First-principles data

With HSE06, we obtain for a nitrogen interstitial defect (N<sub>i</sub>) in monoclinic InGaZnO<sub>4</sub> (IGZO) (P2/m) (Ga/Zn order: rows, defect charge: +1, spin S: 1, approx. point group: Cs) (remark: this charge is never the stable one) a net spin on all the Ga atoms of 0.01 electrons, a net spin on all the In atoms of 0.07 electrons, a net spin on all the N atoms of 1.20 electrons, a net spin on all the O atoms of 0.73 electrons and a net spin on all the Zn atoms of 0.00 electrons. Calculations on interstitial Ti in wurtzite GaN (P63mc) (charge +2, spin 1, about C3v symmetry) with DD-PBE0 on HSE06 geometries yield a net spin on all the Ga atoms of 0.20 electrons, a net spin on all the N atoms of 0.38 electrons and a net spin on all the Ti atoms of 1.42 electrons.